{"formula": "BaSr2Zn", "sg": "P4mm", "xc": "WC", "remark": "doubtful: it includes the strain energy of another functional's geometry", "formation energy [eV/atom]": -0.07}
{"formula": "trigonal Ti₂Ge₃C₅", "sg": "P3m1, No. 156", "xc": "DFT (PBEsol)", "low-frequency dielectric constant": 18.4}